Computed values

free pair of neutral vanadium and yttrium atoms, unrestricted formalism, lowest electronic state obtained by scalar-relativistic r²SCAN -> expectation value of S² (0.6 Å apart) 0.00, expectation value of S² (0.7 Å apart) 0.00, expectation value of S² (0.8 Å apart) 0.00, expectation value of S² (0.9 Å apart) 0.00, expectation value of S² (1 Å apart) 2.00, expectation value of S² (1.1 Å apart) 2.00
Re(0001) with 1.0 F per nm² on its terrace, etch step *ReO3 + *F → ReO3F(g) (the Re is an adatom, and takes F from the terrace), 1.05 nm² cell by rev-vdW-DF2//r²SCAN+rVV10 (remark: not checked against measurements; the product is barely a minimum) -> reaction energy (to the adsorbed products, before desorption) 0.79 eV, desorption energy of the gaseous product 1.82 eV
gas-phase reaction BCl2(OiPr) → BCl2(OH) + propene by transition-state theory on r²SCAN-D4//PBE0-D3(BJ) (remark: not checked against measurements) -> log10 of the high-pressure rate constant in s⁻¹ (200 °C) -9.2, log10 of the high-pressure rate constant in s⁻¹ (300 °C) -5.1, log10 of the high-pressure rate constant in s⁻¹ (400 °C) -2.3
4H-SiC (space group P63mc), fluorine-on-carbon substitution (FC), 4H structure at 300 K, F displaced from the hexagonal carbon site on relaxation, defect charge +1, 1×10²⁰ defects per cm³, relaxation time approximation excluding scattering by free carriers by HSE06 (partly with r²SCAN force constants) + T-matrix and Boltzmann transport (remark: the same calculation in r2SCAN missed its lab check on dopants that give free carriers; the defect's scattering is probably a little low; from a small supercell, whose images affect the defect strongly) -> phonon frequency (below which 50% of the heat is carried) 2.4 THz, phonon mean free path (below which 50% of the heat is carried) 2200 nm
decomposition of surface-bound CH3NHC to surface-bound CH3NC and hydrogen adatom on Mo(110) by rev-vdW-DF2 (remark: this method missed its lab check) -> activation barrier from the adsorbed reactant 1.02 eV
clean ruthenium (0001) surface, reaction AlMe3 → AlMe2* + Me* (AlMe3 = trimethylaluminium) at a full inhibitor layer of (dimethylamino)trimethylsilane (bound by SiMe3(NMe2) → SiC5H14N* + ½ H2; 1.9 per nm²), less one molecule per cell,, cell footprint 1.57 nm² by r²SCAN+rVV10 (remark: not checked against measurements; from a constrained structure, not a true saddle) -> transition-state energy (relative to the separated reactants) -2.27 eV
second intermediate in the aqueous cleavage of the Si-Si bond of Si(SiH3)F2-SiH3 (a cluster model of silicon) by HF2⁻, 3 further explicit waters, etchant at 1 mol/L, associative path; at this point: adduct by ωB97M-V/SMD//B3LYP-D4 -> Si-Si Wiberg bond order (bond to the leaving group) 0.80, intrinsic atomic orbital charge on the central Si 1.37 e, intrinsic atomic orbital charge on the leaving Si 0.18 e
polar Pca2₁ Hf0.75Zr0.25O2 containing La on 12.5% of cation sites together with compensating O-site vacancies on 3.12% of O sites, zero pressure, one Hf21Zr7La4O62 SQS by DFT-LDA (remark: not checked against measurements) -> mean optical permittivity 5.16
perovskite-type SrHfO3 in which silicon replaces 1 of the hafnium atoms in 8 formula units, R-3, relaxed at zero stress, pseudocubic axes a ≤ b ≤ c, monodomain, mechanically clamped response at 0 K by r²SCAN+rVV10 with PBEsol's Born charges and ε∞ (remark: not checked against measurements) -> permittivity between fields of ±1 MV/cm (along c) 34.2, polarization induced by 1 MV/cm (along c) 2.94 μC/cm², energy density stored at 1 MV/cm (along c) 1.46 J/cm³
In-Ga-Zn oxide (amorphous, 1:1:2 metal atomic ratio), Zn atom (bonded to 4 O; 2.97 Å from the defect) at an O vacancy (charge 0; the missing O was bonded to 2 In and 2 Zn; nearest metals Zn at 1.7 Å, In at 1.7 Å, In at 2.3 Å, Zn at 3.0 Å and Ga at 3.5 Å) by r2SCAN meta-GGA (remark: not checked against measurements; a learned potential made the glass; the structure isn't a minimum in HSE06; with the core hole its sign may differ) -> initial-state Zn 1s binding-energy shift (relative to its element's mean in the defect-free film) 0.21 eV, initial-state Zn 1s binding-energy shift (relative to the same atom without the defect) 0.16 eV
gaseous SiMe(CF3), name: methyl(trifluoromethyl)silicon by CCSD(T)//ωB97X-D3(BJ) -> adiabatic electron affinity 1.38 eV
reaction AlCpI* → Al(Cp)* + I* on Al-terminated θ-CuAl2(001) by harmonic transition-state theory on optB88-vdW//rev-vdW-DF2 (remark: the same calculation in rev-vdW-DF2 missed its lab check on barriers; the saddle has no imaginary mode on a rigid slab) -> log10 of the forward rate constant in s⁻¹ (200 °C) 8.1, log10 of the forward rate constant in s⁻¹ (300 °C) 8.5, log10 of the forward rate constant in s⁻¹ (400 °C) 8.8, log10 of the backward rate constant in s⁻¹ (300 °C, per site at unit coverages) 9.8
monolayer H-MoTe2 on a polar monolayer of CuInP2S6, √3×√3 on 1×1 cells, rotated by 30°, the polar layer strained to fit, the polar layer's dipole towards H-MoTe2, which lies on its side with the Cu by rev-vdW-DF2 (remark: not checked against measurements) -> valence band maximum relative to the vacuum above -5.094 eV, conduction band minimum relative to the vacuum above -4.141 eV
fluorinated (111)-oriented slab of bixbyite In2O3 with 3.4 × 10¹⁴ fluorine atoms per cm², reaction In* + 3 F* + 2 HCOOH(g) → In vacancy + InF(HCOO)2(g) + 2 HF(g) at a top In atom (originally bonded to 3 O and 3 F), simulation cell with a 1.78 nm² cross-section parallel to the surface by r²SCAN+rVV10 (remark: this method missed its lab check on which materials etch) -> overall reaction energy per atom removed 5.52 eV
Y-doped m-Hf0.5Zr0.5O2 (P21/c), 6.25 cat% Y, with 1.56% compensating O vacancies, in-plane lattice fixed to the polar phase's (001) plane at -3% biaxial strain, most stable orientation of this phase, one Hf15Zr15Y2O63 special quasirandom structure by DFT-LDA (remark: not checked against measurements) -> mean static permittivity (at fixed strain) 17.1, static permittivity normal to the film (at fixed strain, with its long axis along the film's normal and its twofold axis in the film's plane) 15.0, mean optical permittivity 5.10, lowest principal static permittivity (at fixed strain) 14.9, middle principal static permittivity (at fixed strain) 17.7, highest principal static permittivity (at fixed strain) 18.8
InGaZnO4 (space group P2/m), interstitial hydrogen atom neighboring an oxygen vacancy (H_i–V_O), ordered-cation cell, O site, neighbours 3 In + 1 Zn, d_avg = 2.12 Å, M = 1 μB (q = +2), M = 0 μB (q = +1), metastable at q = +1 by r2SCAN meta-GGA (remark: one charge is never the lowest (negative U); the pair isn't bound at some charges; such energies were too low in their lab check) -> vertical photoionization energy (electron release from charge +1) 1.68 eV, vertical emission energy if radiative (hole capture at charge +1) 0.11 eV